Within r2SCAN with semicore states, an O atom (bonded to 2 In and 2 Zn at 1.94 to 2.14 Å) in non-crystalline InGaZnO4 formed by cooling at 3 kelvin per picosecond (defect-free, melt-quenched sample 4) (remark: such values missed their lab check; a learned potential made the glass) is found to have an electric quadrupole coupling constant C_Q of the O-17 nucleus of -2.20 MHz.